When Ti2ZrO6 in C2/m, monoclinic is calculated with DFT (r2SCAN), the magnetization M is 0.0 Bohr magnetons per atom.